| compound | symmetry | case | theory | remark | result | measured |
|---|---|---|---|---|---|---|
| K2Fe(CO3)(PO4) | No. 11 | - | HSE | - | largest unsigned sphere-projected magnetic moment among iron sites 4.03 Bohr magnetons | - |
| LaScZn | P4/nmm | - | r²SCAN | - | reflectance (λ = 450 nm) 59 %; reflectance (λ = 550 nm) 59 %; reflectance (λ = 633 nm) 58 %; reflectance (λ = 650 nm) 58 % | - |
| CaCoB4 | No. 55 | - | r²SCAN | - | L* value 73; redness (a*) -1; CIE b* 3; C* (CIELAB color) 4 | - |
| Li2Pd(OH)6 | No. 147 | - | r²SCAN+rVV10 | - | principal component of the electric field gradient at the lithium site 0.028 ×10²¹ V/m²; quadrupole asymmetry parameter for lithium 0.00; magnitude of C_Q(Li) 0.027 MHz; highest pure quadrupole resonance frequency of lithium 0.014 MHz; principal component of the electric field gradient at the oxygen site -12.8 ×10²¹ V/m²; quadrupole asymmetry parameter for oxygen 0.69 | - |
| Mn3FeIr4 | Pmmm | - | r²SCAN | - | volume per atom 13.5 Å³ per atom | - |
| Ti4NbCo3 | No. 47 | - | r²SCAN | - | saturation magnetisation μ_0M_s 0.16 T; spin polarisation at the Fermi level 34 % | - |
| TiTeS | No. 166 | - | r²SCAN+rVV10 | - | elastic constant C11 100 GPa; elastic constant C12 26.3 GPa; elastic constant C13 10.1 GPa; elastic constant C33 37.2 GPa; elastic constant C44 9.1 GPa; elastic constant C14 1.3 GPa | - |
| K2MgMnF6 | No. 123 | - | r²SCAN+U | - | energy above hull (E_hull) 6 meV atom⁻¹; ρ 3.30 g cm⁻³ | - |
| Nb3Al2C | P4132 | - | r²SCAN | metallic, and in good metals electrons carry most of the heat | K/μ 1.61; longitudinal speed of sound 7.54 km s⁻¹; shear wave velocity 4.39 km s⁻¹; average sound velocity 4.87 km s⁻¹; Θ_D 589 K; minimum lattice thermal conductivity κ_min 1.5 W/(m K) | - |
| Mo2RuPd | No. 139 | - | r²SCAN | - | principal component of the electric field gradient at the molybdenum site 1.51 ×10²¹ V/m²; quadrupole asymmetry parameter for molybdenum 0.00; magnitude of C_Q(Mo) 0.802 MHz; highest pure quadrupole resonance frequency of molybdenum 0.241 MHz; principal component of the electric field gradient at the ruthenium site 0.09 ×10²¹ V/m²; quadrupole asymmetry parameter for ruthenium 0.00 | - |
| SrGa2S4 | No. 97 | - | r²SCAN+SOC | - | bandgap (r2SCAN, SOC included) 3.15 eV | SrGa2S4 (orthorhombic, Fddd): band gap 4.4 eV |
| HfH2S | No. 160 | - | r²SCAN+SOC | - | spin-splitting energy ΔE (VB) 12 meV; VB spin-splitting coefficient α 0.38 eV Å; spin-splitting energy ΔE (CB) 85 meV; k-linear conduction-band spin-splitting coefficient 0.25 eV Å | - |
| MgNi3B | No. 221 | - | r²SCAN | - | σ_abs/V for a small spherical nanoparticle in water at λ = 400–700 nm 22 μm²/μm³; σ_abs/V for a small spherical nanoparticle in water at λ = 700–1350 nm 5.2 μm²/μm³ | - |
| SrZrP2 | No. 160 | - | r²SCAN | - | reflectance (λ = 450 nm) 27 %; reflectance (λ = 550 nm) 30 %; reflectance (λ = 633 nm) 44 %; reflectance (λ = 650 nm) 46 % | - |
| CaSn2As2 | R-3m | 119Sn Mössbauer spectrum | r²SCAN+rVV10 | - | Sn isomer shift δ (vs. CaSnO3 or SnO2) 2.77 mm/s; QS(Sn) 0.58 mm/s; principal component of the electric field gradient at the tin site -6.98 ×10²¹ V/m²; quadrupole asymmetry parameter for tin 0.00 | - |
| La3Mg4Pd4 | No. 71 | - | r²SCAN | - | hyperbolic spectral bandwidth Δ(ħω) 0.00 eV; average interband ε₂ between 800 and 2500 nm 46 | - |
| Ca2AgSn8 | P4/mmm | - | r²SCAN | - | ρλ along the worst axis 18.4 ×10⁻¹⁶ Ω m² | - |
| Pb3Ga3Ge2SbO14 | P321 | - | r²SCAN+SOC | - | spin-splitting energy ΔE (VB) 13 meV; spin-splitting energy ΔE (CB) 0.00 meV | - |
| Sr2Ag2In3 | C2/m | - | r²SCAN | - | shear modulus μ 18.9 GPa; modulus of elasticity 49.5 GPa; transverse contraction ratio 0.31; ρ 6.46 g cm⁻³; incompressibility K 41.6 GPa; universal anisotropy index (5G_V/G_R + K_V/K_R − 6) 1.0 | - |
| K2Ce2S5 | No. 64 | - | r²SCAN+rVV10 | - | bulk elastic modulus 47 GPa | - |
| MgIrSn | F-43m | - | r²SCAN | - | shear modulus μ 37.7 GPa; modulus of elasticity 102 GPa; transverse contraction ratio 0.35; ρ 9.18 g cm⁻³; incompressibility K 115 GPa; universal anisotropy index (5G_V/G_R + K_V/K_R − 6) 0.00 | - |
| Y2AgAuSe4 | P-6m2 | - | HSE | - | theoretical E_g 2.34 eV | - |
| Ba6Au5P | No. 71 | - | r²SCAN | - | L* value 68; redness (a*) 1; CIE b* 15; C* (CIELAB color) 15 | - |
| Li2RaMnV2O8 | No. 147 | - | r²SCAN+U | - | energy above hull (E_hull) 1 meV atom⁻¹; ρ 4.89 g cm⁻³; heat of formation with spin-orbit effects included -2.607 eV per atom | - |